Computed values

At the GAM level, Ga substituting for Al in ScCu4Al (space group F-43m) (1 in 4) shows a substitutional energy of -0.3 eV. According to r2SCAN, an Al_{Mn} center in MnMg3O4 (space group Cmmm) (1 in 8) has a substitutional energy of 0.3 eV. According to r2SCAN, a B_{C} center in FeCdC2O6 (space group R-3) (1 in 8) (remark: doubtful) has a substitutional energy of -4.4 eV. According to r2SCAN+SOC, Cd substituting for In (7-fold site) in Pt3In4 (space group R-3m) (1 in 16) (remark: doubtful: it includes the strain energy of another functional's geometry) has a substitutional energy of 0.5 eV. At the r2SCAN+D3(BJ)-ATM level, Ru substituting for Ge in GeS2 (space group I-42d) (1 in 10) shows a substitutional energy of 1.5 eV. At the r2SCAN+D3(BJ)-ATM level, a Ga_{Cd} center (site 2 of 2) in ZnCd2Se3 (space group P3m1) (1 in 8) shows a substitutional energy of 1.1 eV. At the PET-OMat-S (machine-learned potential) level, a Zn_{Nb} center in 1T-niobium(IV) selenide (space group P-3m1) (1 in 9) (remark: doubtful: it includes the strain energy of another functional's geometry) shows a substitutional energy of 2.4 eV. At the PBEsol level, a Zn_{Cu} center (next to 6 Au and 6 Cu) in Cu5Au4 (space group I4/mmm) (1 in 15) shows a substitutional energy of -0.4 eV. According to LAK, Sb substituting for Ge in Mg8SiGe3 (space group Pm-3m) (1 in 6) (remark: doubtful: it includes the strain energy of another functional's geometry) has a substitutional energy of 0.4 eV. According to r2SCAN+SOC, a Mo_{Hf} center in Zr3HfN2 (space group Cmmm) (1 in 4) has a substitutional energy of 1.6 eV. At the r2SCAN+D4+SOC level, a S_{Cl} center in Hg3As2Cl2 (space group P-1) (1 in 10) (remark: doubtful: it includes the strain energy of another functional's geometry) shows a substitutional energy of 1.4 eV. At the MACE-MPA-0 (machine-learned potential) level, a Sb_{Bi} center in InBiCu2Se4 (space group I-42m) (1 in 4) shows a substitutional energy of 0.4 eV. According to N12, Co substituting for Cr in CrMnPd6 (space group P4/mmm) (1 in 4) (remark: doubtful: it includes the strain energy of another functional's geometry) has a substitutional energy of 0.3 eV. At the r2SCAN level, an In_{Ti} center (site 3 of 3) in Na2Ti3O7-type lithium trititanate (1 in 12) shows a substitutional energy of 7.2 eV. According to r2SCAN, an Ag_{Ir} center (site 1 of 2) in Ir6RuCr (space group P4/mmm) (1 in 24) has a substitutional energy of 1.8 eV. At the SevenNet-0 (machine-learned potential) level, Sr substituting for Ca (site 3 of 3) in CaGeO3 wollastonite (space group P-1) (1 in 6) shows a substitutional energy of 0.2 eV.